First-principles data

Calculations on tetraisopropoxohafnium adsorbed on bare TiN(100) surface (1.78 nm² surface unit cell) with r2SCAN+rVV10 yield a shortest distance from the molecule's Hf to the surface's N of 1.98 angstrom, a shortest distance from the molecule's O to the surface's Ti of 2.18 angstrom, a maximum Hf-O bond elongation upon adsorption of 8 % and a net Bader charge of the adsorbed molecule of -0.53 e.
With r2SCAN+rVV10, we obtain for HfI4 adsorbed on bare cubic TaN(100), distorted (1.54 nm² surface unit cell) (remark: the ideal slab's distortion is peculiar to this cell) a shortest distance from the molecule's Hf to the surface's N of 2.07 angstrom, a shortest distance from the molecule's I to the surface's Ta of 2.88 angstrom, a maximum Hf-I bond elongation upon adsorption of 8 % and a net Bader charge of the adsorbed molecule of -0.50 e.
Calculations on HfI4 adsorbed on a-Si₃N₄ with 4.3 NH₂/nm² and 4.3 NH/nm² (1.16 nm² surface unit cell) with r2SCAN+rVV10 (remark: includes a surface proton's move; one patch of a glass that a learned potential made; the slab has a lower form) yield a shortest distance from the molecule's Hf to the surface's N of 1.97 angstrom, a maximum Hf-I bond elongation upon adsorption of 9 % and a net Bader charge of the adsorbed molecule of -0.25 e.